Calculations on an O atom (bonded to 1 Ga and 3 Zn at 1.90 to 2.16 Å) in amorphous InGaZnO4 (cooled at 270 K/ps) (defect-free, quenched sample 1) with DFT-r2SCAN (remark: such values missed their lab check; a learned potential made the glass) yield a quadrupole coupling C_Q of ¹⁷O of -4.43 MHz and a field-gradient asymmetry η of 0.52.
Calculations on an O atom (bonded to 2 In, 1 Ga and 1 Zn; 3.38 Å from the defect) at interstitial H (charge -1; as H on metal; nearest metals Ga at 1.8 Å, In at 1.8 Å, Zn at 2.9 Å, In at 3.0 Å and In at 3.3 Å) in non-crystalline In–Ga–Zn oxide with [In]:[Ga]:[Zn] = 3:1:2 with LAK on r2SCAN geometries (remark: such values missed their lab check; a learned potential made the glass; usually not the lowest form at this charge) yield a quadrupole coupling C_Q of ¹⁷O of 3.10 MHz.
With LAK on r2SCAN geometries, we obtain for an O atom (bonded to 4 In at 2.13 to 2.21 Å) in a-In2O3 (quenched, defect-free, sample ID 2) (remark: such values missed their lab check; a learned potential made the glass; the sign means little, as η is near 1) a quadrupole coupling C_Q of ¹⁷O of -2.01 MHz.
With LAK on r2SCAN geometries, we obtain for an O atom (bonded to 4 In; 3.49 Å from the defect) at interstitial H (charge -1; as a hydroxyl; nearest metals Ga at 2.4 Å, In at 2.7 Å, In at 2.7 Å, In at 2.8 Å and In at 2.8 Å) in non-crystalline In–Ga–Zn oxide with [In]:[Ga]:[Zn] = 2:1:1 (remark: such values missed their lab check; a learned potential made the glass; metals trap two of the electrons, and in HSE06 such forms are almost never as stable as charge +1; the sign means little, as η is near 1) a quadrupole coupling C_Q of ¹⁷O of -1.73 MHz.
With LAK on r2SCAN geometries, we obtain for an O atom (bonded to 3 In and 1 Zn; 3.34 Å from the defect) at an O vacancy (charge +2; the missing O was bonded to 1 In and 2 Ga; nearest metals Ga at 2.2 Å, In at 2.3 Å, Ga at 2.4 Å, Ga at 3.4 Å and Zn at 3.5 Å) in amorphous In-Ga-Zn oxide (In:Ga:Zn = 2:3:1) (remark: such values missed their lab check; a learned potential made the glass) a quadrupole coupling C_Q of ¹⁷O of 1.33 MHz.
Calculations on an O atom (bonded to 2 In and 2 Zn; 3.07 Å from the defect) (the lower in coupling of 2 such) at interstitial H (charge -1; as a hydroxyl; nearest metals Zn at 2.4 Å, In at 2.4 Å, In at 2.8 Å, Zn at 3.0 Å and In at 3.0 Å) in a-InZnO (In:Zn = 1:2) with HSE06 on r2SCAN geometries (remark: such values missed their lab check; a learned potential made the glass; it may ionize in a larger cell; metals trap two of the electrons, and in HSE06 such forms are almost never as stable as charge +1; the sign means little, as η is near 1) yield a quadrupole coupling C_Q of ¹⁷O of -2.00 MHz.
Calculations on an O atom (bonded to 1 In and 2 Ga; 2.88 Å from the defect) at interstitial H (charge -1; as H on metal; nearest metals Zn at 1.9 Å, In at 1.9 Å, Ga at 2.6 Å, In at 2.8 Å and Zn at 2.8 Å) in non-crystalline In–Ga–Zn oxide with [In]:[Ga]:[Zn] = 1:3:2 with LAK on r2SCAN geometries (remark: such values missed their lab check; a learned potential made the glass; usually not the lowest form at this charge; includes a lasting rearrangement of the glass) yield a quadrupole coupling C_Q of ¹⁷O of 4.11 MHz.
Calculations on an O atom (bonded to 1 Ga and 2 Zn; 2.51 Å from the defect) at an O vacancy (charge +2; the missing O was bonded to 1 In and 3 Zn; nearest metals Zn at 2.2 Å, In at 2.4 Å, Zn at 2.8 Å, Ga at 3.0 Å and Zn at 3.0 Å) in non-crystalline In–Ga–Zn oxide with [In]:[Ga]:[Zn] = 1:3:6 with HSE06 on r2SCAN geometries (remark: such values missed their lab check; a learned potential made the glass) yield a quadrupole coupling C_Q of ¹⁷O of 3.63 MHz.
Calculations on an O atom (bonded to 3 In; 3.61 Å from the defect) at interstitial H (charge -1; as H on metal; nearest metals In at 1.9 Å, In at 2.1 Å, In at 3.0 Å, Zn at 3.3 Å and Ga at 3.6 Å) in amorphous In-Ga-Zn oxide (In:Ga:Zn = 4:2:3) with DFT-r2SCAN (remark: such values missed their lab check; a learned potential made the glass; usually not the lowest form at this charge) yield a quadrupole coupling C_Q of ¹⁷O of 5.79 MHz and a field-gradient asymmetry η of 0.11.
With LAK on r2SCAN geometries, we obtain for an O atom (bonded to 3 In; 3.98 Å from the defect) at an O vacancy holding one H (charge -1; as H on metal; the missing O was bonded to 2 In and 1 Ga; nearest metals Ga at 1.9 Å, In at 2.2 Å, In at 2.5 Å, In at 3.5 Å and In at 3.7 Å) in non-crystalline In–Ga–Zn oxide with [In]:[Ga]:[Zn] = 3:1:1 (remark: such values missed their lab check; a learned potential made the glass; it may ionize in a larger cell; metals trap two of the electrons, and in HSE06 such forms are almost never as stable as charge +1) a quadrupole coupling C_Q of ¹⁷O of -2.54 MHz.
With LAK on r2SCAN geometries, we obtain for an O atom (bonded to 2 In and 1 Ga; 3.53 Å from the defect) at interstitial H (charge -1; as H on metal; nearest metals In at 1.8 Å, In at 2.1 Å, In at 3.1 Å, In at 3.5 Å and In at 3.7 Å) in a-InGaO (In:Ga = 3:1) (remark: such values missed their lab check; a learned potential made the glass; usually not the lowest form at this charge) a quadrupole coupling C_Q of ¹⁷O of 4.72 MHz.
With DFT-r2SCAN, we obtain for an O atom (bonded to 3 Ga; 3.50 Å from the defect) at interstitial H (charge -1; as a hydroxyl; nearest metals Ga at 2.5 Å, Ga at 2.6 Å, Ga at 2.6 Å, Ga at 2.7 Å and Ga at 3.0 Å) in amorphous Ga2O3 (remark: such values missed their lab check; a learned potential made the glass; metals trap two of the electrons, and in HSE06 such forms are almost never as stable as charge +1) a quadrupole coupling C_Q of ¹⁷O of 5.16 MHz and a field-gradient asymmetry η of 0.39.
Calculations on an O atom (bonded to 4 Zn; 3.48 Å from the defect) at interstitial H (charge +1; as a hydroxyl; nearest metals Zn at 2.4 Å, Zn at 2.4 Å, Zn at 2.5 Å, Zn at 2.9 Å and Zn at 2.9 Å) in a-InZnO (In:Zn = 1:3) with DFT-r2SCAN (remark: such values missed their lab check; a learned potential made the glass) yield a quadrupole coupling C_Q of ¹⁷O of -1.11 MHz and a field-gradient asymmetry η of 0.48.
With HSE06 on r2SCAN geometries, we obtain for an O atom (bonded to 3 Ga; 3.31 Å from the defect) at an O vacancy (charge +2; the missing O was bonded to 2 Ga and 2 Zn; nearest metals Ga at 2.2 Å, Ga at 2.4 Å, Zn at 2.5 Å, Zn at 2.7 Å and Ga at 3.0 Å) in a-GaZnO (Ga:Zn = 5:1) (remark: such values missed their lab check; a learned potential made the glass; includes a lasting rearrangement of the glass) a quadrupole coupling C_Q of ¹⁷O of 6.04 MHz.
With HSE06 on r2SCAN geometries, we obtain for an O atom (bonded to 2 In and 2 Zn; 2.88 Å from the defect) at interstitial H (charge +1; as a hydroxyl; nearest metals Zn at 2.3 Å, Zn at 2.4 Å, Zn at 2.4 Å, In at 2.5 Å and Zn at 2.6 Å) in non-crystalline In–Ga–Zn oxide with [In]:[Ga]:[Zn] = 1:1:4 (remark: such values missed their lab check; a learned potential made the glass; includes a lasting rearrangement of the glass) a quadrupole coupling C_Q of ¹⁷O of 3.07 MHz.
With LAK on r2SCAN geometries, we obtain for an O atom (bonded to 3 In; 3.41 Å from the defect) at an O vacancy (charge +2; the missing O was bonded to 4 In; nearest metals In at 2.1 Å, In at 2.4 Å, In at 2.6 Å, In at 2.6 Å and Zn at 3.4 Å) in non-crystalline In–Ga–Zn oxide with [In]:[Ga]:[Zn] = 10:1:1 (remark: such values missed their lab check; a learned potential made the glass) a quadrupole coupling C_Q of ¹⁷O of 6.42 MHz.
Calculations on an O atom (bonded to 3 Zn; to 1 Ga and 2 Zn without the defect; 2.63 Å from the defect) at an O vacancy (charge 0; the missing O was bonded to 2 Ga and 2 Zn; nearest metals Ga at 1.6 Å, Ga at 1.7 Å, Zn at 2.6 Å, Zn at 2.8 Å and Zn at 3.3 Å) in amorphous Ga-Zn oxide (Ga:Zn = 1:2) with DFT-r2SCAN (remark: such values missed their lab check; a learned potential made the glass; includes a lasting rearrangement of the glass) yield a quadrupole coupling C_Q of ¹⁷O of 5.24 MHz and a field-gradient asymmetry η of 0.68.